Computed values

[transition-state theory on optB88-vdW//r²SCAN+rVV10 (no better than guessing on published processes)] bare W(110) versus amorphous SiO2 with 4.1 OH per nm², initial uptake of HfCl4 after the inhibitor tris(dimethylamino)(methyl)silane (100 Pa; a layer with a one-molecule gap in each cell wherever it stays), precursor at 10 Pa (remark: r2SCAN+rVV10 missed its lab check on sticking probabilities; first steps on ideal surfaces, not a film's selectivity; one patch of a glass that a learned potential made; the slab has a lower form; this approach missed its lab check on selectivity; uptake on SiO2 may be too high; uptake on W(110) may be too high): log10 of the relative uptake rate on W(110) versus SiO2 at 150 °C = 0.0, log10 of the relative uptake rate on W(110) versus SiO2 at 250 °C = 0.0, log10 of the relative uptake rate on W(110) versus SiO2 at 350 °C = 0.0